Computed values

## interface of In0.3125Ga0.6875As with In0.5Ga0.5P, (001) orientation, at the in-plane lattice constant of In0.3125Ga0.6875As
HSE06+SOC results
electron barrier from the first layer into the second: 0.485 eV
hole barrier from the first layer into the second: 0.359 eV
calculated first layer's gap: 0.793 eV
calculated second layer's gap: 1.64 eV

## bilayer with YOBr on top of SnSe2
r²SCAN+rVV10 results
binding energy: 11.0 meV/Å²
spacing: 3.56 Å
interface dipole: -0.0655 eV

## fcc Au(100) deposited on cubic BaSe(100)
r²SCAN+rVV10 results
shortest distance across: 2.73 Å
interface dipole: 2.11 eV

## bilayer with PtTe2 on top of Mo0.25W0.75Se2
r²SCAN+rVV10 with HSE06 band edges results
electron barrier from the lower sheet into the upper: -0.295 eV